Simulation summary

TiMnCaN3 (Pmmn, orthorhombic)
functional: r2SCAN
crystal density: 4.11 g/cc
energy relative to competing phases: 12 meV/atom
crystal binding energy relative to isolated atoms: 5.34 eV per atom
D(E_F): 0.09 per eV per atom

Sc3Ag6LaKSbO12 (P312, trigonal)
functional: r2SCAN
crystal density: 5.71 g/cc
energy relative to competing phases: 52 meV/atom
crystal binding energy relative to isolated atoms: 4.92 eV per atom

Ta5ZrC2 (P21/m, monoclinic)
functional: r2SCAN
crystal density: 13.83 g/cc
energy relative to competing phases: 49 meV/atom
crystal binding energy relative to isolated atoms: 8.07 eV per atom
D(E_F): 0.59 per eV per atom

Bi4Se5 (C2/m, monoclinic)
functional: r2SCAN+rVV10
crystal density: 7.54 g/cc
energy relative to competing phases: 162 meV/atom
crystal binding energy relative to isolated atoms: 2.88 eV per atom
D(E_F): 0.18 per eV per atom

Mn4Ti3Sc (Im-3m, cubic)
functional: r2SCAN
crystal density: 5.30 g/cc
energy relative to competing phases: 70 meV/atom
crystal binding energy relative to isolated atoms: 3.92 eV per atom
D(E_F): 1.57 per eV per atom

AgCrGe2 (Cmmm, orthorhombic)
functional: r2SCAN
crystal density: 6.66 g/cc
energy relative to competing phases: 45 meV/atom
crystal binding energy relative to isolated atoms: 3.49 eV per atom
D(E_F): 0.13 per eV per atom

MoLa3S6 (Pmc21, orthorhombic)
functional: r2SCAN+rVV10
crystal density: 5.20 g/cc
energy relative to competing phases: 52 meV/atom
crystal binding energy relative to isolated atoms: 5.80 eV per atom

yttrium niobate (YNbO4) (P2/c, monoclinic)
functional: SCAN
crystal density: 5.59 g/cc
experiment: YNbO4 (β-fergusonite, C2/c): density = 5.57 g/cm³ (calculated from cell)

TiMn2O7 (C2221, orthorhombic)
functional: r2SCAN
crystal density: 4.00 g/cc
energy relative to competing phases: 319 meV/atom
crystal binding energy relative to isolated atoms: 4.99 eV per atom

AlGdO2 (P21/m, monoclinic)
functional: r2SCAN
crystal density: 5.67 g/cc
energy relative to competing phases: 265 meV/atom
crystal binding energy relative to isolated atoms: 6.16 eV per atom
D(E_F): 0.11 per eV per atom

Ni5Sc3La2 (Pmm2, orthorhombic)
functional: r2SCAN
crystal density: 6.41 g/cc
energy relative to competing phases: 23 meV/atom
crystal binding energy relative to isolated atoms: 4.69 eV per atom
D(E_F): 0.78 per eV per atom

Al2Sb3F15 (P31m)
functional: r2SCAN
crystal density: 3.01 g/cc
energy relative to competing phases: 55 meV/atom
crystal binding energy relative to isolated atoms: 4.38 eV per atom

SnSr3OSe4 (Pa-3, cubic)
functional: r2SCAN
crystal density: 4.88 g/cc
energy relative to competing phases: 29 meV/atom
crystal binding energy relative to isolated atoms: 4.34 eV per atom

Ta7C (C2/m, monoclinic)
functional: r2SCAN
crystal density: 15.88 g/cc
energy relative to competing phases: 113 meV/atom
crystal binding energy relative to isolated atoms: 8.07 eV per atom
D(E_F): 0.84 per eV per atom

MnPdPt (Pnma)
functional: r2SCAN
crystal density: 13.28 g/cc
energy relative to competing phases: -3 meV/atom
crystal binding energy relative to isolated atoms: 4.87 eV per atom
D(E_F): 0.40 per eV per atom

YBi2SbTe6 (P2/m)
functional: r2SCAN+rVV10
crystal density: 6.69 g/cc
crystal binding energy relative to isolated atoms: 3.30 eV per atom

InScN (Pmmn, orthorhombic)
functional: r2SCAN
crystal density: 5.88 g/cc
crystal binding energy relative to isolated atoms: 5.18 eV per atom
D(E_F): 0.16 per eV per atom

FeNaO3 (Cmcm, orthorhombic)
functional: r2SCAN
crystal density: 4.31 g/cc
energy relative to competing phases: 72 meV/atom
crystal binding energy relative to isolated atoms: 4.28 eV per atom

PdCo4 (R-3m, rhombohedral)
functional: r2SCAN+rVV10
crystal density: 9.77 g/cc
energy relative to competing phases: 91 meV/atom
crystal binding energy relative to isolated atoms: 4.80 eV per atom
D(E_F): 0.80 per eV per atom

Y2Sr2CP2 (Pnma, orthorhombic)
functional: r2SCAN
crystal density: 3.95 g/cc
energy relative to competing phases: 139 meV/atom
crystal binding energy relative to isolated atoms: 4.74 eV per atom

NbSnCoO6 (P21, monoclinic)
functional: r2SCAN+U+rVV10
crystal density: 6.38 g/cc
energy relative to competing phases: 33 meV/atom

germanium(IV) nitride (Ge3N4) (P-3m1, trigonal)
functional: r2SCAN
crystal density: 5.79 g/cc
energy relative to competing phases: 84 meV/atom
crystal binding energy relative to isolated atoms: 4.48 eV per atom
experiment: Ge3N4 (rhombohedral, R-3): density = 5.25 g/cm³ (pycnometry)

Nb5B3 (Pnma, orthorhombic)
functional: r2SCAN
crystal density: 7.87 g/cc
energy relative to competing phases: 35 meV/atom
crystal binding energy relative to isolated atoms: 6.98 eV per atom
D(E_F): 0.34 per eV per atom

GaIn2Mg (P63/mmc, hexagonal)
functional: r2SCAN
crystal density: 5.58 g/cc
energy relative to competing phases: 164 meV/atom
crystal binding energy relative to isolated atoms: 2.28 eV per atom
D(E_F): 0.42 per eV per atom